First-principles data

| formula | method | transition-state W–C bond length for the bond being broken [Å] | magnitude of the imaginary vibrational wavenumber at the saddle point, slab kept rigid [cm^-1] | transition-state net Bader charge of the adsorbate [e] | ΔZPE‡ (forward) [eV] |
|---|---|---|---|---|---|
| elementary step WO2(C2H5)Cl* + * → WO2Cl* + C2H5* on W(110) | rev-vdW-DF2 | 2.29 | 176 | -1.56 | -0.08 |